Simulation summary

At the DFT-r2SCAN level, hexagonal B2Mn in P6/mmm (remark: not the ground state) shows a magnetic moment per atom of 0.69 Bohr magnetons per atom. Experiment gives it a saturation moment per atom of 0.19 μB (per Mn atom, corrected for Mn3B4 impurity).
At the revTPSS level, trigonal Co2IrRh in P3m1 shows a magnetic moment per atom of 0.88 Bohr magnetons per atom.